Within WC, the (100) surface of Cd2SeTe (P4/nmm) (4.2 Å film) is found to have an ionization potential of 4.77 eV.